With r2SCAN, we obtain for Pt solute at the Σ5(310)[001] STGB in fcc Rh (1 solute atom per 0.91 nm²) (remark: only its sign was checked against measurements) a ΔW_sep per solute atom (Rice-Wang), solute at the most stable site of either fracture surface, negative for embrittlement of -0.17 eV and a change in work of separation per unit area (solute at its most stable site on either fracture surface) of -0.03 J/m².
Calculations on a P vacancy defect in zinc-blende GaP (spin state with total moment 0 μB for defect charge +1 and 1 μB for defect charge 0) with r2SCAN (remark: one charge is never the lowest (negative U); such energies were too low in their lab check) yield a vertical emission energy for radiative capture of an electron by the defect in charge state +1 of 0.47 eV, a vertical defect-to-conduction-band transition energy, initial charge 0 of 1.29 eV, a classical (Franck-Condon) emission energy for radiative hole capture at charge 0 of 0.56 eV and a vertical absorption energy for exciting a valence band electron to the defect at charge +1 of 1.38 eV.